Computed values

LiS (P63/mmc) | PBEsol | lowest zone-center optical phonon frequency (negative if imaginary): 53.20 cm^-1
TiSiC2 (P63mc, #186), (0001)-plane biaxial strain: -1% | PBE | lowest zone-center optical phonon frequency (negative if imaginary): 94.74 cm^-1
TiV2NbO8 (Immm) | SevenNet-0 (machine-learned potential) | lowest zone-center optical phonon frequency (negative if imaginary): -362.5 cm^-1
WHf2SiO8 (P2, #3) | CHGNet 0.3.0 (machine-learned potential) | lowest zone-center optical phonon frequency (negative if imaginary): 78.62 cm^-1
RhAgCd2 (Fm-3m, #225) | PBE | lowest zone-center optical phonon frequency (negative if imaginary): 102.4 cm^-1
TaS2, sheet, biaxially strained in plane by +1% | PBEsol | lowest zone-center optical phonon frequency (negative if imaginary): 221.9 cm^-1
In6P5As (Pm, #6) | PET-OMAD-S (machine-learned potential) | lowest zone-center optical phonon frequency (negative if imaginary): 45.31 cm^-1
KCuH3 (I4/mcm, #140), (001)-plane biaxial strain: -1.5% | PBE | lowest zone-center optical phonon frequency (negative if imaginary): -425.9 cm^-1